1. Ti4CoCu (space group P4/mmm): DFT (r2SCAN) magnitude of the Cu quadrupole coupling constant 20.9 MHz, highest zero-field quadrupole resonance frequency of the Cu nuclei 10.4 MHz
2. WNb₆Ta (space group P4/mmm): DFT (r2SCAN) CIE L* 78, a* coordinate in CIELAB color space 1, b* (CIELAB color) -1, chroma C* 2
3. Co₂Nb₂Mg (space group P4/mbm): DFT (r2SCAN) real part of the relative permittivity at 633 nm 8.2, Im(ε) at 633 nm 28
4. Li2FeScO4 (space group Imma): r²SCAN+U convex hull distance ΔE_hull 47 meV atom⁻¹, mass density 3.84 g/cm³
5. RhAc₄O₇ (space group C2/m): DFT (r2SCAN) minimum Rh–O interatomic distance 2.03 Å, minimum Ac–O interatomic distance 2.38 Å
6. ZnRh₂Sr₂ (space group Immm): DFT (r2SCAN) formation energy per atom -0.37 eV/atom
7. Ti₄Cr₂Ra₂O₁₃ (space group C2/m): r²SCAN+U mean net atomic charge of Ra from Bader analysis 1.68 e, mean net atomic charge of Cr from Bader analysis 1.87 e, mean net atomic charge of Ti from Bader analysis 2.34 e, mean net atomic charge of O from Bader analysis -1.27 e
8. ZnTa₃ (space group P4/mmm): DFT (r2SCAN) 450 nm reflectance 51 %, 550 nm reflectance 55 %, 633 nm reflectance 60 %, 650 nm reflectance 61 %
9. MoO3 (space group Pc): r²SCAN+rVV10 (remark: elastically unstable) mass density 4.76 g/cm³ [observed: MoO3 (Pnma): density = 4.7 g/cm³ (given as relative density)]
10. Mn₂Sb₃O₆Cl (space group P2/c): r²SCAN+U+rVV10 avg. Bader vol. (Mn) 10.6 Å3, avg. Bader vol. (Sb) 22.5 Å3, avg. Bader vol. (O) 14.0 Å3, avg. Bader vol. (Cl) 26.9 Å3
11. Pt₃Nb₂ (space group Immm): DFT (r2SCAN) electric field gradient V_zz at Nb 2.55 ×10²¹ V/m², niobium electric field gradient (EFG) asymmetry parameter 0.44, magnitude of the Nb quadrupole coupling constant 19.8 MHz, highest zero-field quadrupole resonance frequency of the Nb nuclei 3.24 MHz
12. Ru₃NbTa₂ (space group Pmma): DFT (r2SCAN) imaginary dielectric function ε_2 (interband only) at 0.5 eV 57, imaginary dielectric function ε_2 (interband only) at 0.75 eV 46, imaginary dielectric function ε_2 (interband only) at 1 eV 39, imaginary dielectric function ε_2 (interband only) at 1.25 eV 36, imaginary dielectric function ε_2 (interband only) at 1.5 eV 34, imaginary dielectric function ε_2 (interband only) at 2 eV 29
13. Sr₃LiSbO₆ (space group R3̄c): DFT (r2SCAN) stiffness coefficient c11 184 GPa, stiffness coefficient c12 76.6 GPa, stiffness coefficient c13 46.1 GPa, stiffness coefficient c33 187 GPa, stiffness coefficient c44 45.1 GPa, stiffness coefficient c14 -5.4 GPa
14. Cu₂Ba₂Te₂S (space group C2/m): r²SCAN+rVV10 avg. Bader vol. (Ba) 27.2 Å3, avg. Bader vol. (Cu) 15.1 Å3, avg. Bader vol. (Te) 39.6 Å3, avg. Bader vol. (S) 26.6 Å3
15. ZrTaRu2Si2 (space group Pm): DFT (r2SCAN) electron occupation of the 4d subshell per zirconium atom 3.1, band center ε_4d − E_F of occupied Zr states -2.86 eV, electron occupation of the 5d subshell per tantalum atom 3.9, band center ε_5d − E_F of occupied Ta states -3.01 eV, electron occupation of the 4d subshell per ruthenium atom 7.4, band center ε_4d − E_F of occupied Ru states -2.91 eV
16. MoFr₃F₈ (space group I4̄2m): r²SCAN+U avg. Bader vol. (Fr) 39.9 Å3, avg. Bader vol. (Mo) 8.5 Å3, avg. Bader vol. (F) 14.3 Å3